First-principles data

crystal	symmetry	system	functional	formation energy [eV per atom]
Tb5AsS5	C2/m	-	r²SCAN	-2.29
Na6PbO5	I4mm	-	r²SCAN	-1.43
GaZn2AgS4	Pmn21	-	r²SCAN	-0.80
Nd2Ti3O8Br2	Pbcn	-	r²SCAN+rVV10	-3.30
Ga2Fe6B	Fm-3m	-	r²SCAN	-0.02
LiCr3O13P3	P21/m	-	HSE06	-2.29
CuHfGeAs	P4/nmm	-	r²SCAN	-0.56
TlLaS2	R-3m	-	r²SCANh	-1.79
O3-CoNaO2	R-3m	non-spin-polarized	r²SCAN+U	-1.53
CaCu3Sn4O12	Im-3	-	r²SCAN+U	-1.76
Mn3Na2O7	P-1	-	r²SCAN+U	-1.95
LiMgN	Pnma	-	r²SCAN	-0.78